DFT results

formula, space group, functional, remark, magnetization M [μ_B/atom]
hexagonal Sc3Ir3SnP2 (scandium iridium tin phosphide), "P-6, No. 174", r2SCAN meta-GGA, -, 0.00
orthorhombic InAl2N3 (indium aluminum nitride), "Cmc21, No. 36", r2SCAN+rVV10, -, 0.00
monoclinic zirconium nitride fluoride (ZrNF), "P21/c, No. 14", r2SCAN+D4, -, 0.00
orthorhombic intermetallic Na3YBi2, "Pmn21, No. 31", r2SCAN+rVV10, -, 0.00
orthorhombic Cr2SeS2, "Immm, No. 71", r2SCAN+rVV10, -, 0.00
tetragonal CaCuSb2 (calcium copper antimonide), "P4/nmm, No. 129", r2SCAN+rVV10, -, 0.00
tetragonal RbCuTe2 (rubidium copper telluride), "P4/nmm, No. 129", r2SCAN+rVV10, -, 0.00
orthorhombic K2NbO3Cl, "Aem2, No. 39", r2SCAN+rVV10, -, 0.00
tetragonal KAlS2 (potassium aluminum sulfide), "I4/mcm, No. 140", r2SCAN meta-GGA, -, 0.00
hexagonal Li2AgP (lithium silver phosphide), "P63/mmc, No. 194", HSE06 hybrid DFT, -, 0.00
hexagonal cesium auride (CsAu), "P63/mmc, No. 194", r2SCAN+rVV10, -, 0.00
Td-tungsten ditelluride, -, r2SCAN+rVV10, -, 0.00
ScPd5H4, Cmmm, r2SCAN meta-GGA, -, 0.00
tetragonal NdCo2Ru2B4 (neodymium cobalt ruthenium boride), "P-4, No. 81", r2SCAN+rVV10, 4f moments left out, 0.00
tetragonal YCo2B2 (yttrium cobalt boride), "I4/mmm, No. 139", r2SCAN meta-GGA, -, 0.00
monoclinic vanadium antimonate (VSbO4), "C2/c, No. 15", r2SCAN+rVV10, -, 0.00
tetragonal ScZrN2 (scandium zirconium nitride), "P42/mmc, No. 131", r2SCAN meta-GGA, -, 0.00
monoclinic ordered Ge0.25Si0.75O2, "C2, No. 5", r2SCAN meta-GGA, -, 0.00
orthorhombic ReZn2Ge2 (rhenium zinc germanide), "Fmmm, No. 69", r2SCAN meta-GGA, -, 0.00
monoclinic Sr3As10P4, "P21/c, No. 14", r2SCAN+rVV10, -, 0.00
RbCaH3, Pm-3m, r2SCAN+rVV10, -, 0.00
tetragonal KTh2Sb4Te2, "I4/mmm, No. 139", r2SCAN+rVV10, -, 0.00
tetragonal Li2Be2SiAs, "P4mm, No. 99", r2SCAN+rVV10, -, 0.00
monoclinic LaHgI5 (lanthanum mercury iodide), "C2/m, No. 12", HSE06+D3, -, 0.00
NaCl-type yttrium monoselenide, -, r2SCAN meta-GGA, -, 0.00
rhombohedral SbAsSe3, "R3m, No. 160", r2SCAN meta-GGA, -, 0.00
NiPdH2, Fdd2, r2SCAN meta-GGA, -, 0.00
cubic ScTi3N4 (scandium titanium nitride), "Pm-3m, No. 221", r2SCAN meta-GGA, -, 0.00
Sc2MoB6, P6/mmm, DFT (PBEsol), -, 0.00
trigonal cadmium iodate (Cd(IO3)2), "P3, No. 143", r2SCAN meta-GGA, -, 0.00
hexagonal NbTc2Ge (niobium technetium germanide), "P63/mmc, No. 194", r2SCAN meta-GGA, -, 0.00
IrBeB, Pmn21, r2SCAN meta-GGA, -, 0.00